Task: estimate the GGA-PBEsol result for C at the coincidence interface of Ru(0001) with TiN(001) (one solute atom per 1.01 nm², matched at 16:11 surface cells, rotated by 4.3°, TiN strained by 3.1% and -0.2%) (remark: not checked against measurements; an idealized interface, with no sites tried inside the TiN).
Answer: segregation energy from an interstitial site in bulk Ru (negative if bound) (most stable site) -1.09 eV